Simulation summary

vdW-DF2 predicts that ordered Ta<sub>0.5</sub>Nb<sub>0.5</sub>As (Imm2) (biaxial ε<sub>∥</sub> = +2.4%, (001) plane) has a minimum optical phonon frequency ω<sub>min</sub> at the Γ point (imaginary modes negative) of 110.1 1/cm. DFT-PBEsol gives CaCo<sub>2</sub>Ga<sub>2</sub> (I4/mmm) a minimum optical phonon frequency ω<sub>min</sub> at the Γ point (imaginary modes negative) of 92.65 1/cm. MACE-MPA-0 (machine-learned potential) gives TiRhCoCu (Pmmm) a minimum optical phonon frequency ω<sub>min</sub> at the Γ point (imaginary modes negative) of 151.5 1/cm. PET-MAD-S 1.6+D3(BJ) (machine-learned potential) predicts that C<sub>2</sub>H<sub>6</sub>Cl<sub>2</sub>SO (P2<sub>1</sub>) has a minimum optical phonon frequency ω<sub>min</sub> at the Γ point (imaginary modes negative) of 21.69 1/cm. As measured, unstrained Cs2UO2Cl4 (C2/m) has a refractive index of 1.614 (at 589 nm, least principal value). r²SCAN+D4 gives Cs2UO2Cl4 (C2/m) (+0.75% biaxial strain in the (001) plane) a minimum optical phonon frequency ω<sub>min</sub> at the Γ point (imaginary modes negative) of 38.53 1/cm, a mean electronic dielectric constant ε<sub>∞</sub> of 2.788 and a n<sub>avg</sub> (long-wavelength limit, mean over directions) of 1.670. MACE-MPA-0 (machine-learned potential) gives KMnF<sub>2</sub>Cl<sub>2</sub> (P4/mmm) a minimum optical phonon frequency ω<sub>min</sub> at the Γ point (imaginary modes negative) of 84.13 1/cm. MACE-MPA-0 (machine-learned potential) gives K2CdGeTe4 (I-42m) a minimum optical phonon frequency ω<sub>min</sub> at the Γ point (imaginary modes negative) of 34.41 1/cm. MACE-MPA-0 (machine-learned potential) gives Ba<sub>4</sub>ZnO<sub>5</sub> (I4) a minimum optical phonon frequency ω<sub>min</sub> at the Γ point (imaginary modes negative) of -144.5 1/cm. DFT-PBEsol gives SrMnCdP (P4/nmm) a minimum optical phonon frequency ω<sub>min</sub> at the Γ point (imaginary modes negative) of -32.06 1/cm. PET-OMat-S (machine-learned potential) gives Sr<sub>3</sub>CaO (Pm-3m) a minimum optical phonon frequency ω<sub>min</sub> at the Γ point (imaginary modes negative) of -108.6 1/cm. DFT-PBEsol predicts that Sc<sub>2</sub>RuNi (P4/mmm) has a minimum optical phonon frequency ω<sub>min</sub> at the Γ point (imaginary modes negative) of 143.3 1/cm. DFT-PBEsol predicts that InCuAl<sub>2</sub>O<sub>4</sub> (P-6m2) has a minimum optical phonon frequency ω<sub>min</sub> at the Γ point (imaginary modes negative) of 58.21 1/cm.